Simulation summary

digallium pentatelluride (space group I4/m), tellurium-site cobalt (Co_Te) (4-fold site), 1/20 substitution / r2SCAN / net spin magnetic moment per cell 1 μ_B / largest local magnetic moment (spin contribution) 1.343 μ_B
KLiHgF6(11-20) surface (space group P312), 5.4 Å thick film / r2SCAN / surface energy γ 0.22 J m⁻²
Ta4AuC3 (space group P6_3/mmc), carbon-site boron (B_C) (site 2 of 2), 16.7% B substitution / vdW-DF2 / density of states within about 0.4 eV of the Fermi energy 0.410 states/eV per atom
Hf2SSe3 (space group Pmn2_1), freestanding sheet, 1-layer slab / LDA / electron affinity χ 5.31 eV
In2Sn(001) surface (space group C2/m), 13.0 Å thick film / LDA (remark: doubtful: it includes the strain energy of another functional's geometry) / surface energy γ 0.49 J m⁻²
Al3GaAs4 (space group P-43m) / r2SCAN / G_VRH 45.54 GPa / modulus of elasticity (Hill average) 113.8 GPa / C11 117.0 GPa / C12 54.92 GPa / C44 58.88 GPa / ν_VRH 0.249
AgLuTe2 (space group P-3m1) / SCAN / calculated bandgap 0.89 eV
NbS2F2 (space group P-1) / rVV10 / formation enthalpy -1.98 eV per atom